Relaxed structures from a DFT study of the Sb vacancy at the Al core of the 30° Shockley partial in AlSb (F-43m)

They can include metastable forms and reference structures, such as a clean host or a free molecule. Learned potentials proposed many of the starting structures, and made any amorphous part.

The defect in the dipole's cell (Al288Sb287, charge +2, net moment 1 μB), relaxed in r2SCAN:
575
Lattice="23.3494 -21.4254 1.0394 22.1577 21.4254 -0.9375 0 0 17.4789" pbc="T T T"
Sb 13.605 10.249 -0.41
Al 31.305 11.123 -0.312
Al 16.132 11.173 -0.312
Sb 16.14 13.882 -0.343
Sb 18.732 6.701 -0.216
Sb 26.322 6.677 -0.15
Al 21.261 7.58 -0.17
Al 28.835 7.566 -0.196
Sb 28.793 10.234 -0.227
Sb 21.223 10.257 -0.209
Al 23.751 11.135 -0.19
Sb 23.743 13.811 -0.175
Al 18.692 14.742 -0.22
Al 26.266 14.693 -0.192
Sb 18.736 17.428 -0.166
Sb 23.889 3.121 -0.058
Al 18.808 4.026 -0.128
Al 26.403 4.006 -0.064
Sb 26.283 17.368 -0.124
Al 21.294 18.308 -0.101
Sb 14.12 -0.479 0.14
Sb 21.526 -0.43 0.083
Al 16.579 0.467 0.059
Al 24.046 0.451 0.086
Sb 26.753 -3.998 0.245
Al 21.657 -3.101 0.198
Sb 29.193 -0.434 0.154
Al 31.726 0.453 0.191
Al 14.139 -3.159 0.299
Al 29.278 -3.106 0.3
Sb 31.87 -7.595 0.427
Sb 34.338 -3.992 0.442
Al 11.68 -6.857 0.499
Al 34.401 -6.712 0.525
Sb 11.706 -4.228 0.503
Sb 9.137 -7.643 0.643
Al 36.928 -3.542 0.662
Al 6.633 -3.155 0.759
Sb 6.676 -0.461 0.914
Al 4.225 0.486 1.013
Sb 44.783 -0.434 1.101
Al 42.263 0.475 1.112
Al 35.805 0.541 1.341
Sb 4.604 3.14 1.303
Al 7.174 4.005 1.386
Sb 7.233 6.685 1.491
Al 37.619 4.308 1.638
Sb 37.628 6.922 1.675
Al 9.785 7.535 1.701
Sb 12.442 3.077 1.825
Sb 35.229 3.175 1.824
Al 12.335 11.147 1.756
Sb 14.912 6.687 1.865
Al 17.443 7.592 1.945
Al 32.598 7.624 1.874
Sb 17.415 10.28 1.888
Sb 32.577 10.282 1.868
Sb 10.424 -0.663 1.989
Al 14.972 4.008 1.957
Sb 22.533 6.688 2.027
Sb 30.106 6.691 1.987
Al 25.055 7.568 2.031
Sb 25.012 10.241 1.996
Al 27.532 11.12 1.965
Al 19.951 11.155 1.964
Sb 19.953 13.839 1.968
Sb 27.515 13.79 1.98
Al 22.489 14.715 2.011
Sb 20.09 3.132 2.083
Sb 27.678 3.115 2.129
Al 22.613 4.015 2.111
Al 30.176 4.02 2.057
Sb 22.529 17.393 2.079
Al 25.062 18.288 2.081
Al 22.934 -17.37 2.339
Sb 17.75 -0.432 2.303
Sb 25.343 -0.44 2.281
Sb 33.228 -0.351 2.339
Al 12.815 0.45 2.256
Al 27.857 0.447 2.289
Al 20.262 0.464 2.266
Sb 20.417 -18.284 2.382
Sb 22.996 -14.694 2.434
Al 25.526 -13.809 2.447
Sb 22.94 -3.988 2.391
Al 17.881 -3.104 2.41
Al 25.462 -3.111 2.409
Al 18.006 -13.726 2.504
Sb 17.992 -11.069 2.534
Sb 25.55 -11.129 2.483
Al 20.511 -10.202 2.484
Al 28.082 -10.249 2.534
Sb 28.08 -7.564 2.511
Sb 20.479 -7.536 2.469
Al 23 -6.66 2.457
Sb 15.378 -4.011 2.501
Sb 30.595 -3.984 2.508
Al 15.42 -6.684 2.551
Al 30.613 -6.674 2.595
Al 10.39 -3.277 2.614
Al 33.111 -3.02 2.609
Sb 33.156 -11.192 2.691
Al 12.935 -10.26 2.684
Sb 12.919 -7.602 2.712
Sb 35.692 -7.575 2.74
Al 7.873 -6.765 2.842
Al 38.225 -6.677 2.882
Sb 7.877 -4.098 2.895
Sb 38.274 -3.938 2.926
Al 38.327 0.68 2.88
Al 40.846 -3.046 3.046
Al 8.139 0.454 2.989
Sb 3.032 -0.454 3.196
Sb 40.856 -0.357 3.231
Al 0.536 0.475 3.225
Sb 8.496 3.078 3.557
Sb 38.805 3.219 3.726
Al 11.076 3.905 3.942
Sb 11.072 6.609 3.916
Al 36.362 7.676 3.892
Al 33.904 4.045 4.013
Sb 33.879 6.716 4.02
Al 13.607 7.546 4.027
Sb 13.606 10.243 3.964
Sb 16.15 13.856 4.046
Sb 18.724 6.698 4.149
Sb 28.8 10.244 4.146
Al 31.315 11.135 4.07
Al 16.136 11.157 4.06
Al 18.69 14.742 4.145
Sb 16.265 3.123 4.184
Sb 31.436 3.113 4.245
Al 18.799 4.019 4.244
Sb 26.328 6.683 4.221
Al 21.256 7.581 4.199
Al 28.841 7.573 4.174
Sb 21.22 10.26 4.157
Al 23.75 11.14 4.179
Sb 23.748 13.819 4.191
Al 26.276 14.703 4.177
Sb 18.727 17.428 4.198
Sb 26.318 17.383 4.242
Sb 23.896 3.124 4.31
Al 26.409 4.011 4.302
Al 21.276 18.308 4.266
Sb 21.561 -0.432 4.447
Al 31.686 0.45 4.41
Sb 24.165 -18.281 4.513
Al 26.703 -17.383 4.535
Sb 29.161 -0.451 4.482
Al 16.42 0.46 4.455
Al 24.07 0.455 4.451
Al 19.167 -17.34 4.562
Sb 26.777 -14.707 4.633
Al 21.745 -13.788 4.625
Sb 24.264 -7.558 4.649
Sb 19.154 -3.995 4.593
Sb 26.746 -4.006 4.612
Al 21.666 -3.104 4.567
Sb 13.885 -0.459 4.565
Sb 19.223 -14.669 4.665
Al 29.317 -13.83 4.706
Sb 21.757 -11.113 4.664
Sb 29.351 -11.146 4.73
Al 16.721 -10.222 4.735
Al 24.282 -10.234 4.664
Sb 16.697 -7.557 4.723
Al 19.211 -6.665 4.657
Al 26.793 -6.683 4.682
Al 14.096 -3.128 4.675
Al 29.274 -3.123 4.661
Sb 14.204 -11.107 4.849
Sb 31.898 -7.574 4.799
Sb 34.443 -3.948 4.807
Al 31.889 -10.271 4.851
Al 11.62 -6.681 4.882
Al 34.427 -6.654 4.9
Sb 11.584 -3.985 4.889
Sb 9.129 -7.621 5.021
Al 6.693 -3.163 5.124
Al 36.984 -3.069 5.124
Sb 6.939 -0.477 5.227
Sb 37.326 -0.381 5.24
Al 4.405 0.455 5.345
Sb 44.724 -0.432 5.458
Al 42.217 0.499 5.465
Sb 4.63 3.124 5.663
Al 7.189 3.995 5.736
Sb 7.242 6.678 5.848
Al 37.639 4.147 5.961
Sb 37.63 6.796 6.039
Al 35.114 0.697 6.101
Al 9.789 7.535 6.063
Al 12.334 11.154 6.124
Sb 12.401 3.049 6.219
Sb 14.9 6.666 6.24
Al 32.621 7.561 6.244
Sb 32.586 10.234 6.231
Sb 35.134 3.296 6.257
Al 14.95 3.982 6.336
Al 17.435 7.575 6.316
Sb 17.414 10.261 6.26
Al 27.528 11.115 6.338
Al 19.948 11.152 6.332
Sb 19.952 13.836 6.335
Sb 20.096 3.134 6.45
Al 30.175 4.012 6.431
Sb 22.533 6.69 6.396
Sb 30.11 6.68 6.355
Al 25.056 7.567 6.401
Sb 25.007 10.24 6.366
Sb 27.505 13.786 6.356
Al 22.487 14.717 6.377
Sb 22.528 17.397 6.44
Al 25.061 18.294 6.437
Sb 27.678 3.108 6.496
Al 22.618 4.016 6.48
Sb 17.776 -0.438 6.609
Al 20.28 0.465 6.605
Sb 20.377 -18.27 6.729
Al 22.907 -17.373 6.701
Sb 32.861 -0.465 6.719
Sb 25.343 -0.445 6.654
Al 27.861 0.441 6.652
Sb 22.984 -14.698 6.8
Al 25.513 -13.81 6.816
Sb 20.471 -7.551 6.845
Al 22.991 -6.67 6.828
Sb 15.379 -4.021 6.843
Sb 22.933 -3.996 6.764
Al 17.882 -3.109 6.766
Al 25.454 -3.117 6.776
Al 12.664 0.432 6.808
Al 17.99 -13.766 6.871
Sb 17.98 -11.101 6.909
Sb 25.542 -11.133 6.852
Al 28.075 -10.258 6.905
Al 20.499 -10.221 6.856
Sb 28.069 -7.578 6.88
Al 15.423 -6.692 6.91
Sb 30.573 -4.015 6.878
Al 12.928 -10.265 7.034
Sb 12.917 -7.608 7.015
Al 30.601 -6.698 6.963
Al 33.113 -3.138 6.96
Sb 33.158 -11.192 7.057
Sb 35.698 -7.572 7.108
Al 7.863 -6.773 7.228
Al 10.363 -3.276 7.192
Al 38.234 -6.685 7.267
Sb 7.852 -4.11 7.304
Sb 38.289 -3.994 7.291
Al 40.844 -3.106 7.446
Sb 3.056 -0.444 7.49
Al 0.548 0.475 7.544
Al 7.979 0.48 7.543
Al 38.552 0.549 7.569
Sb 41.022 -0.427 7.666
Sb 10.356 -0.658 7.802
Sb 8.455 3.106 7.947
Sb 38.804 3.173 8.113
Al 11.05 3.919 8.323
Sb 11.06 6.618 8.287
Al 36.373 7.641 8.256
Sb 13.604 10.239 8.329
Sb 33.882 6.704 8.438
Al 13.601 7.545 8.396
Al 16.139 11.141 8.434
Al 31.312 11.1 8.431
Sb 16.159 13.828 8.419
Al 33.891 4.035 8.533
Sb 18.729 6.704 8.521
Al 28.842 7.555 8.549
Sb 28.795 10.224 8.514
Sb 21.216 10.264 8.529
Al 23.745 11.14 8.549
Al 18.696 14.72 8.526
Al 26.257 14.696 8.547
Sb 16.285 3.122 8.552
Sb 31.414 3.127 8.641
Al 18.809 4.028 8.612
Sb 26.327 6.671 8.591
Al 21.258 7.585 8.569
Sb 23.732 13.818 8.564
Sb 18.749 17.401 8.589
Sb 26.27 17.373 8.615
Al 21.295 18.3 8.646
Sb 23.896 3.117 8.681
Al 26.411 3.999 8.678
Sb 21.535 -0.431 8.824
Al 24.06 0.448 8.828
Al 16.577 0.466 8.8
Sb 24.156 -18.283 8.869
Al 19.162 -17.359 8.941
Al 26.7 -17.39 8.889
Al 21.655 -3.104 8.937
Sb 14.117 -0.48 8.882
Sb 29.119 -0.463 8.872
Al 31.604 0.479 8.893
Sb 19.218 -14.688 9.038
Sb 26.776 -14.714 8.992
Al 21.738 -13.8 8.996
Sb 21.752 -11.126 9.034
Al 24.276 -10.243 9.035
Sb 24.257 -7.568 9.018
Al 19.198 -6.667 9.028
Al 26.783 -6.692 9.049
Sb 19.14 -3.993 8.964
Sb 26.731 -4.015 8.978
Al 14.137 -3.161 9.041
Al 29.255 -3.137 9.029
Al 29.319 -13.845 9.068
Sb 29.349 -11.159 9.097
Al 16.71 -10.231 9.105
Sb 16.681 -7.561 9.095
Sb 14.192 -11.118 9.212
Al 31.887 -10.279 9.219
Sb 31.897 -7.583 9.167
Al 11.677 -6.858 9.248
Sb 11.703 -4.228 9.248
Sb 34.459 -3.946 9.191
Al 34.426 -6.653 9.265
Sb 9.138 -7.661 9.383
Al 6.622 -3.152 9.498
Al 37.039 -3.096 9.481
Sb 6.656 -0.458 9.654
Sb 37.316 -0.427 9.721
Sb 44.826 -0.442 9.843
Al 4.198 0.484 9.754
Al 42.327 0.481 9.882
Sb 4.591 3.137 10.042
Al 7.165 4 10.124
Sb 7.227 6.679 10.23
Al 37.615 4.085 10.374
Sb 37.633 6.745 10.405
Al 9.78 7.529 10.439
Al 12.329 11.142 10.49
Sb 12.44 3.076 10.564
Sb 14.911 6.684 10.605
Al 32.618 7.581 10.636
Sb 32.584 10.248 10.609
Sb 17.417 10.266 10.64
Sb 10.414 -0.66 10.726
Sb 35.162 3.122 10.701
Al 14.971 4.007 10.696
Sb 30.112 6.679 10.737
Al 17.444 7.584 10.69
Sb 25.009 10.239 10.732
Al 27.53 11.116 10.703
Al 19.95 11.154 10.711
Sb 19.952 13.837 10.725
Sb 27.51 13.789 10.715
Sb 20.092 3.131 10.822
Al 30.175 4.01 10.841
Sb 22.532 6.687 10.764
Al 25.055 7.565 10.769
Al 22.486 14.717 10.759
Sb 22.523 17.396 10.834
Al 25.055 18.29 10.828
Sb 27.679 3.105 10.879
Al 22.617 4.013 10.851
Sb 17.753 -0.434 11.042
Sb 25.353 -0.446 11.033
Al 12.808 0.45 10.995
Al 20.267 0.463 11.005
Sb 20.389 -18.277 11.106
Al 22.915 -17.379 11.073
Sb 22.933 -3.999 11.13
Al 25.455 -3.119 11.149
Sb 32.864 -0.466 11.096
Al 27.874 0.438 11.06
Sb 22.986 -14.704 11.17
Al 17.983 -13.784 11.242
Al 25.516 -13.822 11.183
Sb 25.537 -11.144 11.221
Al 20.495 -10.229 11.222
Sb 20.47 -7.557 11.208
Sb 28.055 -7.59 11.247
Al 22.99 -6.672 11.196
Sb 15.378 -4.017 11.24
Sb 30.536 -4.035 11.24
Al 17.882 -3.107 11.15
Al 35.32 0.484 11.232
Sb 17.977 -11.117 11.273
Al 28.068 -10.269 11.27
Al 15.419 -6.691 11.292
Al 30.584 -6.714 11.323
Al 33.056 -3.135 11.304
Sb 33.152 -11.201 11.429
Al 12.938 -10.28 11.432
Al 10.383 -3.273 11.352
Sb 12.919 -7.617 11.455
Sb 35.691 -7.588 11.472
Al 7.868 -6.766 11.574
Al 38.235 -6.717 11.634
Sb 7.871 -4.098 11.629
Sb 38.297 -4.039 11.654
Al 8.128 0.456 11.726
Al 40.849 -3.131 11.827
Sb 3.016 -0.452 11.952
Al 0.512 0.469 12.002
Al 38.647 0.481 11.991
Sb 41.101 -0.462 12.067
Sb 8.492 3.077 12.294
Sb 38.839 3.133 12.51
Al 36.387 7.606 12.622
Al 11.073 3.903 12.681
Sb 11.069 6.607 12.655
Sb 13.603 10.239 12.7
Sb 33.886 6.706 12.812
Al 13.605 7.542 12.766
Al 16.136 11.14 12.816
Al 31.31 11.139 12.795
Sb 16.156 13.833 12.796
Sb 16.265 3.122 12.923
Al 33.923 4.039 12.881
Sb 18.724 6.695 12.894
Al 21.256 7.578 12.939
Al 28.841 7.569 12.919
Sb 28.798 10.241 12.882
Sb 21.222 10.257 12.899
Al 23.751 11.137 12.918
Sb 23.75 13.816 12.932
Al 18.691 14.73 12.914
Al 26.276 14.702 12.915
Sb 31.447 3.109 13.028
Al 18.799 4.017 12.984
Sb 26.328 6.678 12.96
Sb 18.726 17.416 12.994
Sb 26.319 17.382 12.982
Al 21.273 18.305 13.031
Sb 23.898 3.121 13.052
Al 26.411 4.006 13.052
Sb 21.567 -0.435 13.188
Al 16.419 0.459 13.191
Al 24.078 0.452 13.2
Sb 24.145 -18.285 13.255
Al 19.171 -17.356 13.32
Al 26.688 -17.391 13.275
Sb 19.155 -4.001 13.332
Al 21.667 -3.107 13.308
Sb 13.884 -0.458 13.301
Sb 29.176 -0.449 13.281
Al 31.703 0.455 13.318
Sb 19.225 -14.685 13.409
Sb 26.767 -14.716 13.372
Al 21.743 -13.796 13.366
Al 29.307 -13.843 13.445
Sb 21.753 -11.122 13.404
Al 24.277 -10.239 13.403
Sb 24.259 -7.563 13.388
Al 19.209 -6.673 13.395
Al 26.787 -6.686 13.42
Sb 26.738 -4.009 13.353
Al 14.095 -3.127 13.411
Al 29.264 -3.124 13.406
Sb 29.335 -11.163 13.469
Al 16.72 -10.238 13.471
Sb 16.697 -7.57 13.46
Sb 31.864 -7.609 13.533
Sb 34.356 -4.022 13.528
Sb 36.647 -0.375 13.533
Sb 14.218 -11.162 13.578
Al 31.872 -10.296 13.589
Al 11.618 -6.678 13.613
Al 34.386 -6.705 13.622
Sb 11.582 -3.982 13.623
Sb 9.127 -7.618 13.75
Al 36.851 -3.054 13.665
Al 6.693 -3.162 13.861
Sb 6.939 -0.476 13.968
Al 4.405 0.454 14.091
Sb 44.715 -0.436 14.271
Al 42.205 0.502 14.346
Sb 4.627 3.124 14.402
Al 7.188 3.995 14.475
Sb 7.24 6.678 14.588
Al 37.633 4.093 14.75
Sb 37.654 6.757 14.787
Al 9.789 7.533 14.803
Al 12.334 11.15 14.861
Sb 12.402 3.05 14.957
Sb 14.9 6.667 14.98
Al 32.603 7.612 14.98
Sb 17.417 10.259 15.012
Sb 32.577 10.273 14.964
Sb 35.183 3.167 15.069
Al 14.95 3.982 15.075
Sb 22.533 6.688 15.134
Sb 30.109 6.682 15.101
Al 17.436 7.573 15.063
Al 25.055 7.566 15.138
Sb 25.009 10.239 15.103
Al 19.952 11.144 15.079
Al 27.529 11.117 15.073
Sb 19.96 13.826 15.09
Sb 27.508 13.786 15.092
Al 22.495 14.711 15.122
Sb 20.094 3.132 15.189
Sb 27.684 3.111 15.248
Al 22.616 4.015 15.218
Al 30.185 4.01 15.204
Sb 22.54 17.389 15.188
Al 25.07 18.292 15.182
Sb 17.774 -0.438 15.345
Al 20.278 0.463 15.341
Sb 25.351 -0.441 15.41
Al 27.872 0.444 15.432
Sb 20.38 -18.26 15.499
Al 22.911 -17.371 15.455
Sb 22.986 -14.695 15.544
Sb 22.938 -3.994 15.507
Al 17.882 -3.109 15.503
Al 25.46 -3.114 15.523
Sb 33.104 -0.383 15.544
Al 12.668 0.433 15.546
Al 17.997 -13.767 15.612
Al 25.515 -13.807 15.557
Sb 17.984 -11.102 15.648
Sb 25.542 -11.13 15.591
Al 28.075 -10.254 15.643
Al 20.502 -10.22 15.595
Sb 28.069 -7.571 15.62
Sb 20.474 -7.549 15.584
Al 15.425 -6.69 15.642
Al 22.995 -6.667 15.569
Sb 15.38 -4.019 15.578
Sb 30.571 -3.998 15.618
Al 12.932 -10.264 15.746
Sb 12.92 -7.607 15.739
Al 30.6 -6.686 15.694
Al 33.091 -3.064 15.661
Sb 33.156 -11.195 15.796
Sb 35.685 -7.573 15.836
Sb 38.242 -3.89 15.895
Al 10.366 -3.273 15.928
Al 35.664 0.624 15.87
Al 7.865 -6.77 15.96
Al 38.209 -6.644 15.968
Sb 7.855 -4.108 16.039
Al 40.813 -3.029 16.202
Sb 3.071 -0.448 16.244
Al 0.568 0.472 16.313
Al 7.988 0.481 16.281
Sb 10.363 -0.657 16.541
Sb 40.742 -0.344 16.47
Sb 8.459 3.109 16.684
Sb 38.841 3.294 16.971
Sb 11.064 6.622 17.028
Al 36.371 7.689 16.962
Al 11.054 3.921 17.063
Al 13.604 7.55 17.136
Al 33.923 4.136 17.2
Sb 33.873 6.785 17.159
Sb 16.285 3.123 17.29
Al 38.286 0.691 17.355
Sb 31.471 3.122 17.384
Sb 24.169 -18.283 17.616
Al 26.709 -17.387 17.632
Al 19.208 -17.315 17.722
Sb 26.777 -14.711 17.733
Al 21.756 -13.776 17.741
Sb 19.141 -3.987 17.702
Sb 19.237 -14.65 17.787
Al 29.32 -13.845 17.809
Sb 29.344 -11.16 17.837
Sb 21.765 -11.105 17.776
Al 16.716 -10.212 17.838
Al 24.288 -10.228 17.776
Sb 24.271 -7.553 17.76
Sb 16.685 -7.545 17.831
Al 19.202 -6.658 17.766
Al 26.798 -6.675 17.792
Sb 14.194 -11.079 17.933
Al 31.882 -10.29 17.959
